First-principles data

When a Ge$_\text{P}$ center in CdP$_2$ (cadmium diphosphide) (I4$_1$22) is calculated with DD-RSH-CAM, the transition level above valence band (+1/0) is 0.17 eV, the transition level below conduction band (+1/0) is 1.28 eV, the transition level above valence band (0/-1) is 0.40 eV and the transition level below conduction band (0/-1) is 1.05 eV. When a Sb$_\text{Ge}$ center in GeS$_2$ (germanium disulfide) (P4$_2$/nmc) is calculated with HSE06, the transition level above valence band (+1/0) is 1.27 eV, the transition level below conduction band (+1/0) is 0.99 eV, the transition level above valence band (0/-1) is 1.42 eV and the transition level below conduction band (0/-1) is 0.85 eV.